According to r2SCAN, Na7Sr8Mn8AgH48 in Cm has a density of 3.00 g/cm³, an energy above competing phases of 11 meV/atom and a cohesive energy of 2.59 eV/atom.

According to r2SCAN+rVV10, PbC₂O₄ in P-1 has a density of 5.47 g/cm³, an energy above competing phases of 70 meV/atom and a cohesive energy of 5.59 eV/atom.

According to r2SCAN, SmRhBi in Pnma has a density of 11.06 g/cm³, an energy above competing phases of 18 meV/atom and a states at Fermi level of 0.55 per eV per atom.

According to r2SCAN, Ag₄Hg₃Sn₂Se₉ in P1 has a density of 6.55 g/cm³, an energy above competing phases of 19 meV/atom and a cohesive energy of 2.61 eV/atom.

According to r2SCAN, Y5N in R-3m has a density of 4.67 g/cm³, an energy above competing phases of 69 meV/atom, a cohesive energy of 4.82 eV/atom and a states at Fermi level of 0.70 per eV per atom.

At the r2SCAN+rVV10 level, KLaW₂O₈ in C2/m shows a density of 6.57 g/cm³, an energy above competing phases of -27 meV/atom and a cohesive energy of 6.53 eV/atom.

According to r2SCAN, CdSe in Fm-3m has a density of 6.92 g/cm³, a cohesive energy of 2.46 eV/atom and a states at Fermi level of 0.038 per eV per atom. In the lab, CdSe (P63mc) shows a cohesive energy of 2.46 eV per atom (Born-Haber cycle). In the lab, CdSe (hexagonal, P63mc) shows a density of 5.655 g/cm³ (single crystal, 298 K).

According to r2SCAN+U, Sr₂NiMoO₆ in I4/m has a density of 5.80 g/cm³ and an energy above competing phases of -21 meV/atom.

According to r2SCAN+rVV10, LiYbSb in Pnma has a density of 7.20 g/cm³, an energy above competing phases of -67 meV/atom, a cohesive energy of 3.28 eV/atom and a states at Fermi level of 0.30 per eV per atom.

According to r2SCAN, MgCdSe2 in P-4m2 has a density of 4.44 g/cm³, an energy above competing phases of 5 meV/atom and a cohesive energy of 3.07 eV/atom.

At the r2SCAN level, Ga₂₄ReB₇N₃₂ in P1 shows a density of 6.02 g/cm³, an energy above competing phases of 268 meV/atom and a cohesive energy of 4.78 eV/atom.

According to r2SCAN+rVV10, laitakarite (Bi4Se3) in R-3m has a density of 8.30 g/cm³, an energy above competing phases of 5 meV/atom, a cohesive energy of 2.92 eV/atom and a states at Fermi level of 0.04 per eV per atom.

At the r2SCAN+rVV10 level, Rb₄In₂S₅ in P-1 shows a density of 3.55 g/cm³, an energy above competing phases of 1 meV/atom and a cohesive energy of 3.42 eV/atom.

At the r2SCAN level, Ti3Co2Ga3 in P-4m2 shows a density of 6.94 g/cm³, an energy above competing phases of 91 meV/atom, a cohesive energy of 4.43 eV/atom and a states at Fermi level of 0.21 per eV per atom.

According to r2SCAN+rVV10, CaZn5 in P6/mmm has a density of 6.05 g/cm³, an energy above competing phases of -19 meV/atom, a cohesive energy of 2.03 eV/atom and a states at Fermi level of 0.30 per eV per atom.

At the r2SCAN level, LaThPd₆ in P4/mmm shows a density of 11.35 g/cm³, an energy above competing phases of -6 meV/atom, a cohesive energy of 5.22 eV/atom and a states at Fermi level of 0.14 per eV per atom.

At the r2SCAN level, Ag4TeO5 in C2/c shows a density of 7.75 g/cm³, an energy above competing phases of 10 meV/atom and a cohesive energy of 3.34 eV/atom.

At the r2SCAN level, TmZr₃ in P6₃/mmc shows a density of 7.43 g/cm³ and a states at Fermi level of 0.65 per eV per atom.

According to r2SCAN+U, Mg₃NiO₄ in R-3m has a density of 4.39 g/cm³ and an energy above competing phases of 12 meV/atom.

At the r2SCAN level, Sc₄TeSe₃ in Pmmm shows a density of 5.21 g/cm³, an energy above competing phases of 82 meV/atom, a cohesive energy of 4.89 eV/atom and a states at Fermi level of 0.61 per eV per atom.

According to r2SCAN, Sc₂MgGa₂ in P4/mbm has a density of 4.24 g/cm³, an energy above competing phases of -8 meV/atom, a cohesive energy of 3.66 eV/atom and a states at Fermi level of 0.60 per eV per atom.

At the r2SCAN level, SmMnSi₂ in Cmcm shows a density of 6.05 g/cm³, an energy above competing phases of -11 meV/atom and a states at Fermi level of 0.28 per eV per atom.

According to r2SCAN, K₂TeSe₃ in P2₁/c has a density of 3.38 g/cm³, an energy above competing phases of -13 meV/atom and a cohesive energy of 2.77 eV/atom.

According to r2SCAN+U, Co₇SnB₁₆O₃₂ in C2 has a density of 4.38 g/cm³ and an energy above competing phases of 88 meV/atom.

According to r2SCAN+rVV10, Rb2NaSbCl6 in Fm-3m has a density of 2.97 g/cm³, an energy above competing phases of 28 meV/atom and a cohesive energy of 3.13 eV/atom.

At the r2SCAN level, ZrGe₃ in Cmcm shows a density of 6.99 g/cm³, an energy above competing phases of 99 meV/atom, a cohesive energy of 4.70 eV/atom and a states at Fermi level of 0.24 per eV per atom.

According to r2SCAN, Sc₁₁Ga₂₀TcO₄₈ in F222 (treated as non-magnetic) has a density of 5.38 g/cm³ and a cohesive energy of 5.65 eV/atom.

At the r2SCAN+rVV10 level, AgMg₂GaTe₄ in I-42m shows a density of 4.81 g/cm³, an energy above competing phases of 15 meV/atom and a cohesive energy of 3.13 eV/atom.

At the r2SCAN+U level, Tb₂CrSbO₇ in Imma shows a density of 7.52 g/cm³ and an energy above competing phases of -7 meV/atom.

At the r2SCAN level, LiMgPdSb in F-43m shows a density of 6.06 g/cm³, an energy above competing phases of 215 meV/atom, a cohesive energy of 2.97 eV/atom and a states at Fermi level of 0.30 per eV per atom.

At the r2SCAN level, Mn₅Pd₁₅B in P4/mmm shows a density of 10.11 g/cm³, an energy above competing phases of 45 meV/atom, a cohesive energy of 4.35 eV/atom and a states at Fermi level of 0.62 per eV per atom.

According to r2SCAN, AgBi3Ge6O18 in P1 has a density of 5.76 g/cm³, an energy above competing phases of 88 meV/atom and a cohesive energy of 4.47 eV/atom.